{"compound": "Ag3AsS4", "space_group": "I-42m", "method": "DFT-HSE06", "lowest q = 0 optical phonon frequency ν_opt (minus sign if imaginary) [cm^-1]": 20.18}
{"compound": "CCoN2", "space_group": "P63/mmc", "system": "biaxially strained by -3% in the (0001) plane, cell otherwise fixed", "method": "DFT-r2SCAN", "lowest q = 0 optical phonon frequency ν_opt (minus sign if imaginary) [cm^-1]": 73.70}
{"compound": "Al4CN2O", "space_group": "I-42m", "system": "at 6 GPa", "method": "DFT-PBEsol", "lowest q = 0 optical phonon frequency ν_opt (minus sign if imaginary) [cm^-1]": 300.4, "average κ_L at room temperature [W/mK]": 115.1, "lattice thermal conductivity perpendicular to the c axis at room temperature [W/mK]": 116.4, "c-axis component of the lattice thermal conductivity tensor at room temperature [W/mK]": 112.5, "average κ_L at room temperature (isotopically pure) [W/mK]": 115.3}
{"compound": "Ca3Cd2P4", "space_group": "C2/m", "method": "SevenNet-0 (machine-learned potential)", "lowest q = 0 optical phonon frequency ν_opt (minus sign if imaginary) [cm^-1]": 68.21}